DFT results

Calculations on MnSbSe4 (P2/m) with r2SCAN+rVV10 yield a Mn 3d projected DOS at the Fermi level (states/eV per Mn atom) of 0.49, a Sb 5s projected DOS at the Fermi level (states/eV per Sb atom) of 0.25, a Sb 5p projected DOS at the Fermi level (states/eV per Sb atom) of 0.047 and a Se 4p projected DOS at the Fermi level (states/eV per Se atom) of 0.32. Calculations on monoclinic ZnAuCa2N (No. 11) with DFT-r2SCAN yield a Ca 3d projected DOS at the Fermi level (states/eV per Ca atom) of 0.29, an Au 5d projected DOS at the Fermi level (states/eV per Au atom) of 0.025, a Zn 3d projected DOS at the Fermi level (states/eV per Zn atom) of 0.009 and a N 2p projected DOS at the Fermi level (states/eV per N atom) of 0.19.